Compound & System & Functional & Remark & Result \\
\hline
atomic F adsorbed on hydroxylated wurtzite ZnO(0001), with 5.6 bridging OH per nm² & coverage 0.92 per nm² & r2SCAN+rVV10 & a self-trapped state could be lower; the gap nearly closes, so it's sensitive to the cell and method; the slab has an unscreened polarization field & nonlocal correlation contribution to the adsorption energy (dispersion) -0.08 eV; ΔZPVE upon adsorption 0.04 eV; highest harmonic wavenumber of the adsorbate 296 cm⁻¹ \\
XeF2 on an initially clean (10-10) surface of AlN & coverage 1.08 per nm², reacted: split into Xe (on Al) and 2 × F (on Al), 2 Xe-F bonds opened & r2SCAN+rVV10 & - & nonlocal correlation contribution to the adsorption energy (dispersion) -0.21 eV \\
MeSO3H adsorbed on bare RuO2(110) & coverage 0.85 per nm², reacted: split into CH3SO3 (on Ru) and H (on O), 1 O-H bond opened & r2SCAN+rVV10 & the slab's magnetism is unchecked; the slab's magnetism is probably much exaggerated & nonlocal correlation contribution to the adsorption energy (dispersion) -0.46 eV \\
HfBr4 on an initially clean (111) surface of Cu2O & coverage 0.81 per nm², intact & r2SCAN+rVV10 & partly dissociated, with a bond stretched by over 18%; the gap nearly closes, so it's sensitive to the cell and method; the surface is metastable, as it has a lower form; a bond of the surface opens & nonlocal correlation contribution to the adsorption energy (dispersion) -0.69 eV; ΔZPVE upon adsorption 0.03 eV; highest harmonic wavenumber of the adsorbate 316 cm⁻¹ \\
AlHMe2 adsorbed on Ir(111), with a quarter layer of O in fcc hollows (2×2) & coverage 0.98 per nm², reacted: split into AlCH3 (on Ir and O), H (on Ir) and CH3 (on O), 1 Al-H and 1 Al-C bonds opened & r2SCAN+rVV10 & - & nonlocal correlation contribution to the adsorption energy (dispersion) -0.45 eV \\
In(CH3)3/NiAl(110) (clean surface) & coverage 1.08 per nm², reacted: split into InC2H6 (on Al and Ni) and CH3 (on Al and Ni), 1 In-C bond opened & r2SCAN+rVV10 & - & nonlocal correlation contribution to the adsorption energy (dispersion) -0.50 eV \\
trisilylamine adsorbed on bare RuAl(110) & coverage 1.00 per nm², reacted: split into Si3NH4 (on Al and Ru) and 5 × H (on Ru), 5 Si-H bonds opened & r2SCAN+rVV10 & - & nonlocal correlation contribution to the adsorption energy (dispersion) -0.72 eV \\
atomic H adsorbed on aminated monoclinic HfO2(001), with 3.8 bridging NH2 and 3.8 bridging OH per nm² & coverage 0.95 per nm² & r2SCAN+rVV10 & a self-trapped state could be lower; the gap nearly closes, so it's sensitive to the cell and method; the surface is metastable, as it has a lower form; a bond of the surface opens & nonlocal correlation contribution to the adsorption energy (dispersion) -0.02 eV; ΔZPVE upon adsorption 0.34 eV; highest harmonic wavenumber of the adsorbate 3129 cm⁻¹ \\
Mo(NMe2)4 adsorbed on bare monoclinic WO3(001) & coverage 0.92 per nm², intact & r2SCAN+rVV10 & the gap nearly closes, so it's sensitive to the cell and method & nonlocal correlation contribution to the adsorption energy (dispersion) -0.78 eV \\
XeF2 adsorbed on W(110)-(2×1)-O with 0.5 ML O in threefold hollows & coverage 0.88 per nm², reacted: split into Xe (unbound) and 2 × F (on W), 2 Xe-F bonds opened & r2SCAN+rVV10 & - & nonlocal correlation contribution to the adsorption energy (dispersion) -0.36 eV \\
SiH2Cl2 adsorbed on the bare (110) facet of Ta & coverage 0.81 per nm², reacted: split into SiH (on Ta), H (on Ta) and 2 × Cl (on Ta), 1 Si-H and 2 Si-Cl bonds opened & r2SCAN+rVV10 & - & nonlocal correlation contribution to the adsorption energy (dispersion) -0.53 eV \\
SiH4 on the clean Ti-terminated TiN(111) surface & coverage 1.08 per nm², reacted: split into SiH2 (on Ti) and 2 × H (on Ti), 2 Si-H bonds opened & r2SCAN+rVV10 & the slab's magnetism is unchecked; the slab's magnetism is probably much exaggerated & nonlocal correlation contribution to the adsorption energy (dispersion) -0.25 eV \\
OH on the mono-H-terminated diamond(100)-(2×1) surface, one H per dimer atom & coverage 0.99 per nm², reacted: OH2 (with H from the surface, unbound) & r2SCAN+rVV10 & - & nonlocal correlation contribution to the adsorption energy (dispersion) -0.07 eV \\
SiH2I2 adsorbed on the bare (111) facet of Rh & coverage 1.01 per nm², reacted: split into SiH (on Rh), H (on Rh) and 2 × I (on Rh), 1 Si-H and 2 I-Si bonds opened & r2SCAN+rVV10 & - & nonlocal correlation contribution to the adsorption energy (dispersion) -0.84 eV \\
F2/a-Si3N4 (4.3 NH2 nm⁻², 4.3 NH nm⁻²) & coverage 0.86 per nm², reacted: split into 2 × F (on Si), 1 F-F bond opened & r2SCAN+rVV10 & one small patch, and a learned potential made the glass; the surface is metastable, as it has a lower form & nonlocal correlation contribution to the adsorption energy (dispersion) -0.14 eV \\